baddeleyite (ZrO2), H_{i}-La_{Zr} complex, defect charge 0, C1 point symmetry by DFT (r2SCAN) (remark: the structure may be metastable in r2SCAN) => bond length H-O (at the defect) 0.982 Å, distance H···O (to the nearest acceptor that the defect's H faces) 1.785 Å, net spin moment 0 μB